Crystal & Space group & Method & Bulk N(E$_{F}$) [states/(eV atom)] \\
\hline
dimolybdenum nitride & I4$_{1}$/amd & PBEsol + non-self-consistent spin-orbit coupling on rescaled r²SCAN geometries & 0.723 \\
NiSi & Pnma & RPBE on rescaled r²SCAN geometries & 0.276 \\